DFT results

Task: estimate the PBEsol ΔSCF on HSE06 geometries result for the mean line of the regular Ge atoms inside the Si0.75Ge0.25 in a stack of nitrided SiO2 on Si0.75Ge0.25(110) strained to Si (remark: one small model of the interface).
Answer: Ge 2p binding energy measured from the Si₀.₇₅Ge₀.₂₅ valence-band maximum minus that of gaseous GeH₄ measured from the vacuum level -7.58 eV